PBEsol gives CaLa2InN (P4/mmm) an intrinsic resistivity at 300 K of 78.3 uOhm cm.
PBEsol gives CoRh4Al5 (P4/m, no. 83) an intrinsic resistivity at 300 K of 5.8 uOhm cm.
In experiments on TaGe0.5Si1.5 (alloy, P6222), the resistivity is 73 μΩ cm (298 K). r2SCAN gives ordered TaGe0.5Si1.5 (C2, no. 5) an intrinsic resistivity at 300 K of 26.4 uOhm cm.
r2SCAN predicts that CaZn2La (Fm-3m, no. 225) has an intrinsic resistivity at 300 K of 31.6 uOhm cm.
PBEsol predicts that ScGa3Al2 (P-3m1, no. 164) (on the lattice of YGa3Al2) has an intrinsic resistivity at 300 K of 23.0 uOhm cm.
PBEsol gives AuPd2Al4 (Cmmm, no. 65) an intrinsic resistivity at 300 K of 13.0 uOhm cm.
r2SCAN gives Pt3Pd5 (R-3m, no. 166) an intrinsic resistivity at 300 K of 11.6 uOhm cm.
PBEsol predicts that Ba2PdCu (R3m) has an intrinsic resistivity at 300 K of 37.4 uOhm cm.
Measurements on Pd2Si (P-62m) find a resistivity of 30 μΩ cm. PBEsol predicts that Pd2Si (R-3m, no. 166) has an intrinsic resistivity at 300 K of 6.9 uOhm cm.
PBEsol gives Zn2CuAl (Cmmm, no. 65) an intrinsic resistivity at 300 K of 6.3 uOhm cm.
PBEsol predicts that La2RhAu (R3m) has an intrinsic resistivity at 300 K of 59.6 uOhm cm.
PBEsol gives SrRh2B2N (I4/mmm) an intrinsic resistivity at 300 K of 14.0 uOhm cm.
PBEsol gives ordered Hf0.5Zr0.5W2 (F-43m, no. 216) an intrinsic resistivity at 300 K of 11.4 uOhm cm.
r2SCAN predicts that Nb4Ru3Mo2 (P-3m1, no. 164) has an intrinsic resistivity at 300 K of 52.8 uOhm cm.
PBEsol gives Ta4GaC2As (P-6m2, no. 187) (on the lattice of Ta4SnC2As) an intrinsic resistivity at 300 K of 22.0 uOhm cm.
r2SCAN predicts that MgLaPdSi2 (I-4m2, no. 119) has an intrinsic resistivity at 300 K of 16.8 uOhm cm.
r2SCAN predicts that HfNbCAl (P6_3mc, no. 186) has an intrinsic resistivity at 300 K of 20.0 uOhm cm.
r2SCAN predicts that V2InC (P63/mmc) has an intrinsic resistivity at 300 K of 26.1 uOhm cm.
PBEsol gives SrAuSi (I-4m2, no. 119) an intrinsic resistivity at 300 K of 78.8 uOhm cm.
In the lab, Zr (P63/mmc) shows a resistivity of 40 μΩ cm (hexagonal, 273 K). PBEsol predicts that hexagonal close-packed Zr has an intrinsic resistivity at 300 K of 50.2 uOhm cm.
Experimentally, Sn (I41/amd) has a resistivity of 10.9 μΩ cm (printed as conductivity). r2SCAN gives β-Sn (I41/amd) an intrinsic resistivity at 300 K of 11.2 uOhm cm.
PBEsol gives Ta2HfW3 (Cmmm, no. 65) (on the lattice of Ta2NbW3) an intrinsic resistivity at 300 K of 12.9 uOhm cm.
PBEsol predicts that LaAuGe2 (R-3m, no. 166) has an intrinsic resistivity at 300 K of 26.9 uOhm cm.
r2SCAN gives BaCuZn2 (R3m, no. 160) an intrinsic resistivity at 300 K of 29.0 uOhm cm.